Computed values

compound	symmetry	case	method	remark	result
NbW3S2Se6	P-6m2	-	HSE06+D3(BJ)	-	density of states N(E) averaged over approximately E_F ± 0.4 eV 0.147 states/eV per atom
PuIn2 intermetallic	Cmmm	-	HSE06	not the ground state	density of states N(E) averaged over approximately E_F ± 0.4 eV 0.417 states/eV per atom; largest local spin magnetic moment μ_spin 5.003 Bohr magnetons
Ta3Nb4Fe intermetallic	P4/mmm	opposite spins on successive (110) layers	OFR2	-	density of states N(E) averaged over approximately E_F ± 0.4 eV 1.131 states/eV per atom; largest local spin magnetic moment μ_spin 1.182 Bohr magnetons
potassium nickel oxide K3NiO2	P42/mnm	-3% biaxial strain parallel to (110), zero out-of-plane strain	r2SCAN	doubtful: the average over energy may be far from the value at the Fermi level itself, and can even change the other way	density of states N(E) averaged over approximately E_F ± 0.4 eV 0.467 states/eV per atom